- SiH2I2 on the unpassivated (111) face of bixbyite-phase In2O3, coverage 0.56 per nm², reacted: split into SiH2I (on O) and I (on In), 1 I-Si bond opened: HSE06-D3//r2SCAN+rVV10 (remark: not checked against measurements; other products may be lower) reactive adsorption energy relative to the gas-phase molecule (negative = exothermic) -4.03 eV